Simulation summary

SevenNet-0 (machine-learned potential) gives cubic NbTa₃Rb₄O₁₂ [Im3̄m, No. 229] a volume of 13.6 Å³ per atom.